Simulation summary

Within harmonic transition-state theory on r²SCAN+rVV10//rev-vdW-DF2, NH2(a) + O(a) → NH(a) + OH(a) on Mo3Si(110) (Si-terminated) (remark: the same calculation in rev-vdW-DF2 missed its lab check on barriers) is found to have a log10(k_rev/s⁻¹) at 300 °C, per site at unit coverages of 10.2. Within scalar-relativistic Hartree-Fock, a pair of neutral Li and Kr atoms in vacuum (lowest electronic state found, classical scattering by the repulsive part of the potential, by centre-of-mass energy) (remark: not checked against measurements) is found to have a momentum transfer cross-section σmt at a collision energy of 100 eV of 2.09 Å², a momentum transfer cross-section σmt at a collision energy of 300 eV of 0.998 Å², a momentum transfer cross-section σmt at a collision energy of 1000 eV of 0.397 Å² and a momentum transfer cross-section σmt at a collision energy of 3000 eV of 0.143 Å². The reaction [C2H3O2]* + MoO2Cl2 → Cl* + [C2H3O2]MoO2Cl* at a full inhibitor layer of acetic acid (bound by AcOH + OH* → C2H3O2* + H2O; 4.1 per nm²), less one molecule per cell, on amorphous TiO2 with 4.1 OH/nm² (1.46 nm² cell, gas at 10 Pa) was studied in transition-state theory on optB88-vdW//r²SCAN+rVV10 (remark: not checked against measurements; from a constrained structure, not a true saddle; one patch of a glass that a learned potential made; with estimated vibrations), where its log10[k(400 °C)/s⁻¹] for the adsorbed precursor state reacting equals 8.3. the 180° domain wall on (10-10) in wurtzite ZnS (the zigzag inversion boundary IDB*, at -2% biaxial strain across the polar axis) was studied in r²SCAN+rVV10, where its mean bond distance around Zn atoms in the domain interior equals 2.306 angstrom, its mean Zn bond length at the domain wall equals 2.300 angstrom and its mean Zn bond length at the transition state for domain-wall motion equals 2.281 angstrom. Within ωB97M-V//ωB97X-D3(BJ), gaseous Ir(OMe) (name: methoxoiridium) (remark: not checked against measurements) is found to have an adiabatic ionization energy of 8.25 eV and a vertical electron affinity (VEA) of 1.15 eV. The reaction O-H* + In(acac)3 → O-In(acac)2* + Hacac (first ligand exchange) on amorphous InGaZnO4 with 6.9 OH/nm² (1.16 nm² cell) was studied in rev-vdW-DF2//r²SCAN+rVV10 (remark: r2SCAN+rVV10 missed its lab check on barriers; crowded by its periodic images; one patch of a glass that a learned potential made), where its activation barrier from the adsorbed state equals 0.62 eV, its ETS relative to separated reactants equals -0.97 eV and its reverse activation barrier measured from the adsorbed final state equals 0.03 eV. Within r²SCAN with half a core hole, an O atom (of a hydroxyl; neighbours In at 2.18 Å (which has 5 O), In at 2.25 Å (5 O), In at 2.29 Å (6 O); H at 1.007 Å; 1.01 Å from the defect) at interstitial H (charge +1; as a hydroxyl; nearest metals In at 2.5 Å, In at 2.7 Å, In at 2.7 Å, Ga at 2.8 Å and Ga at 2.9 Å) in amorphous indium gallium oxide with an atomic In:Ga ratio of 3:1 (1 eV broadening, energy scale calibrated to ZnO's measured peak) (remark: such values missed their lab check; a learned potential made the glass; includes a lasting rearrangement of the glass) is found to have an onset energy of the oxygen K-edge NEXAFS spectrum at the 0.25 Mb level of 533.17 eV, an E_centroid (O K-edge XAS, 528–548 eV) of 539.98 eV, an energy of the 1st of 3 peaks in the oxygen K-edge X-ray absorption spectrum of 537.9 eV, an absorption peak position E_peak at the O K edge (peak 2 of 3) of 540.5 eV and an oxygen K-edge NEXAFS peak position (3rd peak out of 3) of 547.2 eV. A Ta atom (bonded to 5 Cl, and to Al of the surface) of intact adsorbed TaCl5 on bare (110) face of RuAl (coverage 1.00 per nm²) was studied in r²SCAN+rVV10 (remark: at best metastable, as a reacted form is lower), where its minimum Ta–Cl bond length equals 2.37 angstrom, its longest Ta–Cl bond equals 2.42 angstrom, its adsorbate–surface Ta–Al bond length equals 2.62 angstrom and its z coordinate relative to the highest non-hydrogen atom of the slab without adsorbate equals 2.3 angstrom. Within r²SCAN+rVV10, W_4/ML-WSe2 (ML = monolayer) (unreacted with the surface) (remark: this method missed its lab check) is found to have an energy of the heaped or upright form less the flat-lying form of -0.75 eV. Within r2SCAN, O vacancy with added H near the amorphous HfO2/amorphous In3GaZn2O8 interface (0.1 Å into the amorphous HfO2 from interface 1) (remark: one site in one model; a lower structure may be missing; the passivant doesn't stay bonded at the defect; includes a wider rearrangement of the stack; not checked against measurements) is found to have an energy required to remove the H atom to a free neutral atom at fixed defect charge +2 of 0.36 eV, a hydrogen binding energy (positive when bound, relative to the free atom) for EF at the top of the valence band of amorphous In3GaZn2O8 of 4.64 eV, an Eb(H) at EF = midgap of a-In3GaZn2O8 (vs. free H atom, Eb > 0 means bound) of 4.05 eV and an energy released on binding a free H atom, with the Fermi level at the conduction-band minimum of amorphous In3GaZn2O8 of 3.46 eV. An O atom (bonded to 2 In and 2 Ga; 2.69 Å from the defect) at an O vacancy (charge 0; the missing O was bonded to 1 In and 3 Ga; nearest metals In at 1.5 Å, Ga at 1.6 Å, Ga at 2.7 Å, Ga at 2.7 Å and Ga at 3.1 Å) in amorphous In-Ga oxide (In:Ga = 1:1) was studied in LAK on r²SCAN geometries (remark: such values missed their lab check; a learned potential made the glass; includes a lasting rearrangement of the glass), where its electric quadrupole coupling constant C_Q of the O-17 nucleus equals -2.98 MHz. An O atom (bonded to 2 Ga and 1 Zn; 3.19 Å from the defect) at interstitial H (charge -1; as a hydroxyl; nearest metals Ga at 2.5 Å, In at 2.7 Å, Ga at 2.8 Å, In at 3.0 Å and Zn at 3.1 Å) in amorphous In-Ga-Zn oxide (In:Ga:Zn = 1:1:2) was studied in r2SCAN (remark: not checked against measurements; a learned potential made the glass; the structure isn't a minimum in HSE06; metals trap two of the electrons, and in HSE06 such forms are almost never as stable as charge +1; includes a lasting rearrangement of the glass; without the cell's charged background, about 0.2 eV higher per unit of positive charge; with the core hole its sign may differ), where its ΔEB(O 1s, initial state) with respect to the pristine-film O average equals 0.17 eV and its O 1s binding energy shift in the initial-state approximation, relative to the same atom without the defect equals -0.03 eV. Mo(HBr)NBr on β-Mo2N(001) with both Mo and N atoms in the terminating layer was studied in RPBE//rev-vdW-DF2 (remark: the same calculation in rev-vdW-DF2 missed its lab check; some starts fell apart, so it may be short-lived), where its formation energy ΔEf with respect to solid molybdenum and gaseous HBr, NH3 and H2 equals -0.44 eV. gaseous 4-CF3C6H4NH2 (name: 4-(trifluoromethyl)aniline) was studied in B2GP-PLYP-D3(BJ)//ωB97X-D3(BJ), where its vertical IP equals 8.46 eV and its adiabatic ionization energy equals 8.17 eV. Within ωB97M-V//ωB97X-D3(BJ), gaseous RuEt⁺ (rearranged, cation of: ethylruthenium) is found to have a ground-state 2S + 1 value of 3. Within r²SCAN+rVV10, an N atom (in H3N2; bonded to 2 H and N, and to Mo of the surface) of the adsorbed product of the step N2H4 → NHNH2* + H* (N2H4 dissociates at a bond to H) on 0.5 ML O(3-fold hollow)/Mo(110)-(2×1) (coverage 0.89 per nm²) (remark: the product may have lower forms) is found to have a d(N–H) of 1.02 angstrom, a N–N bond length of 1.43 angstrom, an adsorbate–surface N–Mo bond length of 2.28 angstrom and a z coordinate relative to the highest non-hydrogen atom of the slab without adsorbate of 1.0 angstrom. Within PBE0-D3(BJ)//ωB97X-D3(BJ), the gas-phase dissociation SiMe2(OEt)2 → SiMe2(OEt) + OEt (remark: not checked against measurements; a structure keeps a stray imaginary mode) is found to have a bond dissociation energy D_0 of 4.85 eV. Within HSE06 on r²SCAN+rVV10 geometries, zinc blende GaN with Mg on 8.33% of the cation sites and O on 8.33% of the anion sites (stress-free, one quasi-random Ga44Mg4N44O4 cell) (remark: not checked against measurements) is found to have an energy difference from the wurtzite phase, E − E_wurtzite of 13.4 meV per formula unit. aqueous [Ga(C2H2O2S)(H2O)4]⁺ (octahedral, singlet, ligand bound by 1 carboxyl O and 1 thiol S; ligand, in any protonation state: thioglycolate) was studied in B3LYP-D4/C-PCM with 12 explicit outer waters, where its average Ga–O bond distance for coordinated carboxy groups equals 1.981 angstrom, its mean bond length from Ga to the ligand's thiol S equals 2.350 Å, its mean Ga–O(H2O) bond length equals 2.034 angstrom, its total number of HBs donated to the outer solvating waters equals 8 and its number of HOH···solute hydrogen bonds from the outer waters equals 4. Within r²SCAN + SOC + Boltzmann transport, B19 IrW (remark: the same calculation in r2SCAN missed its lab check) is found to have an a-axis phonon-limited resistivity at 373 K of 19.9 uOhm cm, an electron-phonon resistivity at 373 K along [010] of 16.5 uOhm cm, an electrical resistivity due to phonon scattering at 373 K, current along c of 17.7 uOhm cm and a phonon-limited electrical resistivity at 373 K, averaged over directions of 17.9 uOhm cm. the elementary step HCOOH* → HCOO* + H* on Cl-covered Rh(111) with 6.0 preadsorbed Cl atoms per nm² (1.01 nm² cell) was studied in harmonic transition-state theory on optB88-vdW//rev-vdW-DF2 (remark: the same calculation in rev-vdW-DF2 missed its lab check on clean surfaces' barriers; any barrier to entering the layer is left out), where its log10 of the reactive sticking probability at 300 °C, assuming no blocking by the layer equals -1.0. A hydroxyl's O at interstitial H (charge +1) in amorphous indium gallium zinc oxide with an atomic ratio of In:Ga:Zn = 2:1:3 was studied in LAK ΔSCF on r²SCAN geometries (remark: a learned potential made the glass; without the cell's charged background, about 0.2 eV higher per unit of positive charge; some sites include a lasting rearrangement of the glass), where its site-averaged O 1s CLS (8 sites, site BE minus mean O BE in the defect-free film) equals 1.48 eV, its Eb(O 1s, lowest of 8 sites) − Eb(O 1s, defect-free film mean) equals 0.99 eV and its O 1s core-level binding energy shift relative to the O average in the defect-free film (maximum over 8 sites) equals 2.39 eV. Within r²SCAN+rVV10, a surface In atom (bonded to 5 O; 1.7 Å below the surface's top heavy atom; one of 3 alike) of surface-hydroxylated bixbyite-structured In2O3(111) bearing 3.4 bridge-bonded OH per nm² is found to have a minimum In–O bond length of 2.07 angstrom and a longest In–O bond of 2.22 angstrom. Within LC-ωPBE-D3(BJ)/SMD//B3LYP-D4 with no outer waters and a literature proton hydration energy, H⁺ release on reaction of aqueous [Al(C10H12N2O8)]⁻ with H2O to form [Al(C10H12N2O8)(OH)]²⁻ (ligand, in any protonation state: ethylenediaminetetraacetate) (remark: the same calculation in ωB97M-V/SMD missed its lab check; the method's mean absolute error on like measurements is 4.1 log units) is found to have a pK_a at 25 °C of 15.0. Within r²SCAN+rVV10, an unsupported (110) nanosheet comprising 8 cationic layers of m-Hf0.5Zr0.5O2 (P21/c) (Hf and Zr in alternate planes, with 1 H2O taken up on each face per 38 Å² cell) (remark: not checked against measurements; sensitive to the arrangement of H) is found to have a mean cation Bader charge QB in cation layer 1 from the higher-vacuum-level side of 2.62 e, a mean cation Bader charge QB in cation layer 2 from the higher-vacuum-level side of 2.66 e, a mean cation Bader charge QB in cation layer 3 from the higher-vacuum-level side of 2.66 e, a mean cation Bader charge QB in cation layer 4 from the higher-vacuum-level side of 2.66 e, a mean cation Bader charge QB in cation layer 5 from the higher-vacuum-level side of 2.66 e and a mean cation Bader charge QB in cation layer 6 from the higher-vacuum-level side of 2.66 e. Within PBEsol (partly with r²SCAN force constants) + T-matrix, interstitial B in zinc-blende AlAs in F-43m (charge +1) (remark: not checked against measurements; the defect's scattering is probably a little low; a weak resonance can come from the cell's size; from a small supercell, whose images affect the defect strongly; rough, as a distortion around the defect is nearly unstable; rough, as it relaxed to another structure than r2SCAN's; that move may be an artifact of one k-point) is found to have a phonon-scattering resonance frequency f_res of 1.1 THz. An O atom (bonded to 3 In and 1 Zn; 3.63 Å from the defect) at an O vacancy holding two H (charge +2; as one H on metal and a hydroxyl; the missing O was bonded to 2 In and 1 Zn; nearest metals Zn at 1.9 Å, In at 2.0 Å, In at 2.3 Å, In at 3.2 Å and In at 3.4 Å) in amorphous indium zinc oxide with an atomic In:Zn ratio of 1:1 was studied in HSE06 on r²SCAN geometries (remark: such values missed their lab check; a learned potential made the glass), where its electric quadrupole coupling constant C_Q of the O-17 nucleus equals 1.94 MHz. Within transition-state theory on optB88-vdW//r²SCAN+rVV10, the reaction Mo(CO)6 → MoC6O6(NH2)* (in which the surface's Si-N bond parts, with what it took from the surface in brackets) at a full inhibitor layer of 2,2,6,6-tetramethyl-3,5-heptanedione (enol) (bound by Hthd + NH2* → C11H19O2* + NH3; 1.7 per nm²), less one molecule per cell, on a-Si3N4 with an areal density of 4.3 per nm² for NH2 and 4.3 per nm² for NH (1.16 nm² cell, gas at 10 Pa) (remark: not checked against measurements; its edge-sharing tetrahedra may be unusually reactive; one patch of a glass that a learned potential made; the reference layer relaxed to a lower form; the slab has a lower form; with estimated vibrations) is found to have a log10[k(250 °C)/s⁻¹] for the adsorbed precursor state reacting of -2.8. the gas-phase reaction HfF4 → HfF3 + F was studied in a collision-limit estimate on CCSD(T)//PBE0-D3(BJ) with Lindemann falloff (remark: not checked against measurements), where its log k upper limit (base 10, k in s⁻¹) at 300 °C and 100 Pa N2 equals -43.9. an extra Mo atom in silicon-rich hydrogenated amorphous silicon nitride (SiN:H) with 13% H (Fermi level at mid-gap) was studied in PBEsol on r²SCAN geometries (remark: not checked against measurements; the glass is a bond-switching model; no lower charge was tried), where its most stable charge state equals 0.00 e. a pair of neutral Ar and Ti atoms in vacuum (lowest electronic state found, classical scattering by the repulsive part of the potential, by centre-of-mass energy) was studied in scalar-relativistic PBE0 (remark: not checked against measurements), where its momentum transfer cross-section σmt at a collision energy of 100 eV equals 3.46 Å², its momentum transfer cross-section σmt at a collision energy of 300 eV equals 1.96 Å², its momentum transfer cross-section σmt at a collision energy of 1000 eV equals 0.941 Å² and its momentum transfer cross-section σmt at a collision energy of 3000 eV equals 0.421 Å². Within optB86b-vdW, a 5-layer stack of MoS2 in AbA CaC AbA BaB AcA stacking (sites lettered from the bottom, anions in capitals) (remark: not checked against measurements) is found to have an a (constrained to the monolayer lattice constant aML) of 3.161 angstrom, a per-interface interlayer cohesive energy of 25.25 meV/Å², a dipole potential step (upper vacuum relative to lower vacuum) of -59.4 mV and a vertical electric polarisation P_2D (upwards taken as positive) of -0.526 pC/m.